P-3m1 SnSe2(0001) on R-3c IrF3(0001) / r²SCAN+rVV10 / separation work: 0.94 J/m2
orthorhombic ZrPtGe(100)/cubic Laves phase YPt₂(100) / r²SCAN+rVV10 (remark: the work of separation and contact potential missed their lab checks) / separation work: 3.43 J/m2 / contact potential Vc: 0.50 eV